First-principles data

Formula	Case	Method	Remark	Work function [eV]
CHgSeSi	two-dimensional (2D) nanosheet, +3% in-plane biaxial strain	PBE	doubtful	4.3
S2W	two-dimensional (2D) nanosheet, uniaxially strained in-plane by +0.75%, normal to a shortest lattice vector	PBE	doubtful	5.6